First-principles data

3C-SiC (F-43m), Be_Si defect, 3C polytype, charge -1, spin 1/2, about C3v symmetry, nucleus: C with 4 Si at 1.88 to 1.90 Å, 2.95 Å from the atom with the most spin, mean of 3 alike by r2SCAN on HSE06 geometries -> Voronoi spin population of the atom 0.046 electrons
gallium on the aluminum site near the interface of a-Al2O3 on a-InGaZn4O7, z = 1.8 Å into a-Al2O3 (z = 0 at interface 2), bonding neighbors: 5 O by r²SCAN (remark: one site in one model; one charge is only metastable; the glass itself may hold the carrier; involves a charge at which the stack's own anions bond to each other; not converged with the cell's size; the same calculation in HSE06 missed its lab check) -> ε(+2/0) − E_VBM, a-InGaZn4O7 -0.32 eV
HfC (Fm-3m), Si_Hf defect by RPBE on r2SCAN geometries (remark: not checked against measurements) -> Si impurity formation energy, referenced to bulk Si and bulk Hf 5.41 eV
ordered Hf0.5Zr0.5O2 (Pc), La_Zr–V_O complex, polar orthorhombic phase, alternating Hf/Zr (001) layers, charge state +1, O site coordinated by 2 Zr (2.04–2.16 Å) and 1 Hf (2.13 Å) by r²SCAN (remark: such values missed their lab check, which had only other elements) -> initial-state Zr 3d core-level shift ΔEB with respect to the perfect crystal for the atom at 3.0 Å from the defect centre 0.13 eV